reaction Rh(CH2CHCH2)(CO)2* → Rh(CO)2* + CH2CHCH2* on Si-terminated MnP-type RhSi(011) (axes b < a < c) precovered with 7.6 I per nm², slab area 1.58 × 10⁻¹⁴ cm² per cell by r2SCAN+rVV10//rev-vdW-DF2 (remark: the same calculation in rev-vdW-DF2 missed its lab check on clean surfaces' barriers; the surface itself rearranges; the layer rearranges into a higher form than its reference, and a lower one may exist; only an estimate, as no saddle converged; it binds differently on the clean surface) => ΔE$_{a}$,app (covered − clean), with gas-phase reference states 5.02 eV
amorphous 10:1:1 indium-gallium-zinc oxide, In atom (bonded to 6 O; to 5 O without the defect; 3.12 Å from the defect) at interstitial H (charge +1; as a hydroxyl; nearest metals In at 2.8 Å, In at 2.9 Å, In at 2.9 Å, In at 3.0 Å and In at 3.0 Å) by HSE06 on r2SCAN geometries (remark: such values missed their lab check, which had only other elements; a learned potential made the glass; includes a lasting rearrangement of the glass) => ¹¹⁵In quadrupolar coupling constant C_Q -230 MHz
CH$_{3}$N(C)CH$_{2}$CH(CH$_{3}$)O* + O* → CH$_{3}$N(C)CH$_{2}$C(CH$_{3}$)O* + OH* step on the (111) surface of Ni by rev-vdW-DF2 => r(C···H) of the scissile bond in the transition structure 1.64 angstrom, H···O distance in the TS geometry (bond making) 1.10 angstrom, magnitude of the imaginary frequency at the transition state in the rigid-slab approximation 715 cm^-1, net charge on the adsorbate at the saddle point (Bader partitioning) -1.35 e, ΔZPE‡ (forward) -0.18 eV
bare Ir(111), ordered monolayer of the alkyne C20H38 (R-C≡CH → RCC* + ½ H2, R = octadecyl), 4.49 molecules per nm², 2 per cell by rev-vdW-DF2 (remark: this kind of calculation missed its lab check; such changes were mostly too negative) => work-function modification Δϕ due to the coating -2.22 eV
reaction Ru(cymene)(tmm)* → Ru(tmm)* + cymene* on Ru(0001) precovered with 7.5 NH per nm², 1.59 nm² cell, cymene: p-cymene, tmm: trimethylenemethane by rev-vdW-DF2 (remark: this method missed its lab check on clean surfaces' barriers; the layer has a lower arrangement that the search missed; the path may rise further; only an estimate, as no saddle converged) => activation energy from the adsorbed reactant 0.78 eV, transition-state energy relative to the gas-phase reactant -0.19 eV
[Au(C$_{2}$H$_{8}$N$_{2}$)(OH)] in water, linear, singlet, ligand bound by 1 amine N; ligand, in any protonation state: ethylenediamine by B3LYP-D4/C-PCM with no outer waters => Au–N(amine) bond length 2.073 angstrom, bond length R(Au–OH) 2.019 angstrom
adsorption system of BF$_{3}$ on hydroxylated In$_{2}$O$_{3}$(111) (bixbyite), 3.4 bridging OH nm^-2, molecular adsorption, coverage 0.56 nm⁻² by ωB97M-V//r2SCAN+rVV10 (remark: not checked against measurements) => adsorption energy, negative when adsorption is favourable -2.25 eV
bare (100) face of Si$_{0.5}$Ge$_{0.5}$ reconstructed into a p(2×2) pattern of tilted dimers, one impact of a neutral 50 eV Ar atom, incident along the normal, aimed at a point 0.1 Å from the highest atom, which is Ge, on a line that passes 0.09 Å from Ge at the top and 1.84 Å from Ge 1.7 Å below the top, slab at 0 K, depths below the host's highest atom, negative above it by r2SCAN molecular dynamics (remark: one trajectory, not a mean) => ΔE$_{pot}$(t = 33.7 fs) 2.77 eV, ΔE$_{pot}$(t = 47.3 fs) 6.63 eV, ΔE$_{pot}$(t = 89 fs) 12.39 eV, ΔE$_{pot}$(t = 466.4 fs) 12.93 eV
reaction Si3H8* → SiH3SiH2* + SiH3* on Ni-terminated δ-Ni2Si(100) (axes b < a < c) precovered with 5.7 CO per nm², slab area 1.05 × 10⁻¹⁴ cm² per cell by r2SCAN+rVV10//rev-vdW-DF2 (remark: not checked against measurements; the layer rearranges into a higher form than its reference, and a lower one may exist; it may split as it lands) => reaction energy with each species adsorbed separately -1.48 eV
clean GaSb(110), reaction SbH3(g) → SbH2* + H* (dissociative adsorption; SbH2 goes to the Ga atom and H to the Sb atom) at two bonded surface atoms (bare Ga and bare Sb), 1.58 nm² cell by RPBE//r2SCAN+rVV10 (remark: not checked against measurements) => adsorption energy before reaction (negative if bound) -0.02 eV, E$_{rxn}$ (product vs. separated reactants) 0.20 eV
clean Cu(111), reaction F* + SiMe3* → SiMe3F (ligand's removal by a reducing agent's fragment; following SiMe3F → SiMe3* + F*; the grafted Si is bonded to three Cu of the surface), slab model with a 0.88 nm² lateral cell by r2SCAN+rVV10 => zero-point correction to the activation barrier -0.02 eV, change in zero-point energy on reaction to the separated products 0.02 eV
gaseous MoCl(NH2), name: amidochloromolybdenum by binary-encounter-Bethe (BEB) theory on G0W0 levels//ωB97X-D3(BJ) (remark: not checked against measurements) => Maxwell-averaged electron ionisation rate coefficient ⟨σv⟩ at T$_{e}$ = 2 eV 6.8e-16 m³/s, Maxwell-averaged electron ionisation rate coefficient ⟨σv⟩ at T$_{e}$ = 3 eV 4.5e-15 m³/s, Maxwell-averaged electron ionisation rate coefficient ⟨σv⟩ at T$_{e}$ = 5 eV 2.4e-14 m³/s, Maxwell-averaged electron ionisation rate coefficient ⟨σv⟩ at T$_{e}$ = 10 eV 1.1e-13 m³/s
MgO (Fm-3m), Fe on Mg's site, net spin 4 μB at charge 0 and 3 μB at charge -1 by HSE06 + one-dimensional multiphonon theory (remark: other routes probably dominate; such values missed their lab check badly, and real capture can be far faster) => electron-capture cross section of the 0 charge state at 300 K, direct multiphonon process 9.3e-21 cm², electron-capture cross section of the 0 charge state at 150 K, direct multiphonon process 9.8e-21 cm², electron-capture cross section of the 0 charge state at 450 K, direct multiphonon process 1.1e-20 cm², electron trapping coefficient at 300 K via direct multiphonon emission, trap charge state 0 prior to capture 1.8e-13 cm³/s, E$_{σ}$ for electron capture near 300 K, initial charge state q = 0 0.01 eV
single H atom inserted into amorphous TaC, one cell, migration-limiting saddle on the easiest endless route, neighbours C 1.44 Å, Ta 1.86 Å, Ta 1.88 Å, zero-point energy not included by PBEsol on rescaled r2SCAN geometries (remark: not checked against measurements; for H in metallic glasses such barriers are mostly above the measured ones; a learned potential made the glass) => activation energy for permeation per atom relative to H$_{2}$ gas 1.05 eV
α-cristobalite SiO$_{2}$(101) with a single-silanol density of 4.9 nm⁻², band of the Si-O stretch of O bonded to Mo and Si (mixed with the Mo-O stretch of O bonded to Mo and Si; one mode per cell) at the reacting site after the step O-MoCl4* + NH3 → O-MoCl3(NH2)* + HCl (earlier: MoCl5 binds at O-H and loses Cl as HCl), computational cell 1.6 nm² in area by rev-vdW-DF2 (remark: such values missed their lab check in r2SCAN+rVV10; the product may have lower forms) => harm. freq. 937 cm^-1
solid Mn(C14H23)2 (C14H23 has SMILES CC(C)c1cc(C(C)C)c(C(C)C)[cH-]1), crystalline molecular solid, P$\bar{1}$ symmetry, primitive-cell Z = 1 by r2SCAN-D4//rev-vdW-DF2 (remark: the same calculation in rev-vdW-DF2 missed its lab check on differences between like compounds; melting and decomposition are ignored; this method overstates metal-organics' vapor pressures, on average over tenfold) => log10 of the 25 °C saturation vapor pressure in Pa -3.5, log10 of the 150 °C saturation vapor pressure in Pa 2.9, log10 of the 200 °C saturation vapor pressure in Pa 4.4, log10 of the 250 °C saturation vapor pressure in Pa 5.7, T$_{sub}$ at a vapor pressure of 1 Torr 404 K